Simulation summary

With DFT (PBEsol), we obtain for polar orthorhombic HfO2 (space group 29) with cation-site Eu at 18.8% and compensating O vacancies on 4.69% of the O sublattice (stress-free, one quasi-random Hf26Eu6O61 cell, single domain, axis 1 the long one and 3 along the polarization as counted from fluorite) (remark: not checked against measurements; the polar phase is strongly distorted; a more distorted form of the stress-free polar phase is lower) a 31 component of the piezoelectric stress tensor e of 0.25 C m⁻², a 32 component of the piezoelectric stress tensor e of -0.44 C m⁻², a 15 component of the piezoelectric stress tensor e of 0.26 C m⁻² and a 24 component of the piezoelectric stress tensor e of 0.60 C m⁻².
Calculations on polar orthorhombic ZrO2 (space group 29) with cation-site Eu at 12.5% and compensating O vacancies on 3.12% of the O sublattice (stress-free, one quasi-random Zr28Eu4O62 cell, single domain, axis 1 the long one and 3 along the polarization as counted from fluorite) with r2SCAN+rVV10 (remark: not checked against measurements; a more distorted form of the stress-free polar phase is lower) yield a 31 component of the piezoelectric stress tensor e of -0.06 C m⁻², a 32 component of the piezoelectric stress tensor e of -1.15 C m⁻², a 15 component of the piezoelectric stress tensor e of 0.04 C m⁻² and a 24 component of the piezoelectric stress tensor e of 0.85 C m⁻².